Formula, System, lab value, Functional, Theoretical smallest direct gap [eV]
stolzite (O4PbW), geometry optimized with r2SCAN, band gap = 3.9 eV (scheelite), G0W0@PBE, 5.00